According to r2SCAN+D3(BJ), cubic CH4 [I-43m] (remark: doubtful) has a hole conductivity effective mass (directional harmonic mean) of 2.064 m₀.